Calculated properties

formula & symmetry & case & method & 300 K Seebeck coefficient when doped to 1e+18 carriers per cubic centimeter [μV/K] & 300 K Seebeck coefficient when doped to 1e+19 carriers per cubic centimeter [μV/K] & 300 K Seebeck coefficient when doped to 1e+20 carriers per cubic centimeter [μV/K] & 300 K Seebeck coefficient when doped to 1e+21 carriers per cubic centimeter [μV/K] \\
\hline
monoclinic ordered Ba$_{0.5}$Ca$_{0.5}$CO$_{3}$ & P2$_{1}$/m & electrons as charge carriers & r²SCAN+SOC & -597 & -400 & -215 & -78 \\